First-principles data

We ran PET-OMAD-S (machine-learned potential) on SrPb2SnTe3S in Pm (-2% [100] uniaxial strain) and found that its ΔE vs. the undeformed cell is 1.270 meV atom⁻¹ and its uniaxial stress (tension positive) is -0.641 GPa.

When CaCdNb4O12 in C2/m (-1% [010] uniaxial strain) is calculated with PBEsol, the ΔE vs. the undeformed cell is 0.764 meV atom⁻¹ and the uniaxial stress (tension positive) is -1.764 GPa.

When In2Ga3As3Sb2 in R3m (-0.75% [0001] uniaxial strain) is calculated with PBEsol, the ΔE vs. the undeformed cell is 0.501 meV atom⁻¹ and the uniaxial stress (tension positive) is -0.735 GPa.

When YSc3Pd8Cu4 in Immm (+0.75% uniaxial strain along [001]) is calculated with PET-OMat-S (machine-learned potential), the ΔE vs. the undeformed cell is 0.313 meV atom⁻¹ and the uniaxial stress (tension positive) is 0.878 GPa.

We ran PET-OMAD-S (machine-learned potential) on Au12Zn3Cu in Im-3m (+2.4% biaxial strain in the (001) plane, other dimensions held) and found that its ΔE vs. the undeformed cell is 17.00 meV atom⁻¹ and its mean biaxial stress (tension positive) is 6.647 GPa.

When stannite copper cadmium germanium selenide (-3% (100) biaxial strain) is calculated with SOGGA, the ΔE vs. the undeformed cell is 8.555 meV atom⁻¹ and the mean biaxial stress (tension positive) is -2.009 GPa.

When NaClF in I4/mmm (-1.6% (110) biaxial strain) is calculated with PET-MAD-S 1.6 (machine-learned potential), the ΔE vs. the undeformed cell is 1.712 meV atom⁻¹ and the mean biaxial stress (tension positive) is -1.052 GPa.

We ran PBEsol on Hg5STe4 in Imm2 (+1% (010) biaxial strain) and found that its ΔE vs. the undeformed cell is 1.413 meV atom⁻¹ and its mean biaxial stress (tension positive) is 0.694 GPa.

When Hf2Ir2CoNiAl2 in P-4m2 (under uniaxial strain of +2% in the [100] direction, other dimensions fixed) is calculated with SevenNet-l3i5 (machine-learned potential), the ΔE vs. the undeformed cell is 0.365 meV atom⁻¹ and the uniaxial stress (tension positive) is 1.952 GPa.

When KHBr2 in I4/mcm (+3% shear strain between [001] and [100]) is calculated with MACE-MPA-0 (machine-learned potential), the ΔE vs. the undeformed cell is 0.371 meV atom⁻¹ and the shear stress is 0.137 GPa.

We ran MEAM (force field) on 3C-aluminum nitride (under +4.5% shear between [110] and [001]) and found that its ΔE vs. the undeformed cell is 6.453 meV atom⁻¹ and its shear stress is 4.427 GPa.

We ran MACE-MPA-0 (machine-learned potential) on Mn5Ga2Ge in I-4m2 (-1% (001) biaxial strain) (remark: not the ground state) and found that its ΔE vs. the undeformed cell is 0.891 meV atom⁻¹ and its mean biaxial stress (tension positive) is -1.090 GPa.